DFT results

Calculations on Pd at the Σ9 (111)/(-1-15)[1-10] asymmetric tilt grain boundary in fcc Cu (one solute atom per 1.00 nm²) with DFT (PBEsol) (remark: the same calculation in r2SCAN missed its lab check) yield a solute segregation energy to the lowest-energy site from a substitutional site in bulk Cu (negative if bound) of -0.25 eV.